Computed values

[r²SCAN] Ru in P63/mmc, free-standing 0.68 nm thick (11-20) film, 5 atomic layers, with 5 Cl atoms/nm² adsorbed in an ordered layer on the top face (remark: magnetic here, unlike the bulk, perhaps spuriously): adsorption height of Cl relative to the highest film atom = 1.96 Å, shortest Cl–Ru adsorbate–substrate distance = 2.40 Å